Calculated properties

[PBEsol on HSE06 geometries] α-Al2O3 [R-3c, rhombohedral], Hf-H pair (Hf_Al–H_i), charge -1, spin 1/2, about C1 symmetry, nucleus: Al with 6 O at 1.83 to 2.00 Å, 2.89 Å from the atom with the most spin: quadrupole coupling constant CQ(²⁷Al) = -4.50 MHz, Voronoi atomic spin population ρ = 0.009 electrons
[PBEsol on HSE06 geometries] SiO2/Si(001) under 1.5% biaxial compressive strain, interstitial O (charge -1; spin moment 1 μB; 4.1 Å into the amorphous SiO2 from the interface; nearest its centre are O at 0.0 Å, Si at 1.6 Å and Si at 1.6 Å) in a stack (remark: atoms' shifts narrowly missed their lab check; one small model of the interface; includes a wider rearrangement of the stack; atoms move off their sites; a lower structure may be missing): initial-state contribution to the defect-induced Si 2p binding-energy shift ΔEB of an individual atom 1.6 Å from the defect center (algebraically lower of 2 distinct shifts at that distance) = -0.42 eV, initial-state ΔBE(Si 2p) due to the defect (single atom, higher ΔBE of 2 site types 1.6 Å from defect center) = -0.30 eV, change in O 1s binding energy on introducing the defect (initial-state model, single-atom value, 3rd highest among 3 kinds of site 2.6 Å from the defect centre) = -0.52 eV, initial-state O 1s core-electron binding energy shift (ΔCEBE) induced by the defect on one atom lying 2.6 Å from its centre, the 2nd of 3 classes at that radius from highest to lowest value = -0.30 eV, initial-state O 1s binding-energy shift caused by the defect (mean over 2 atoms 2.6 Å from the defect's centre, the highest in value of 3 sorts there) = -0.20 eV, initial-state contribution to the defect-induced O 1s binding-energy shift ΔEB of an individual atom 2.7 Å from the defect center (algebraically lower of 2 distinct shifts at that distance) = -0.72 eV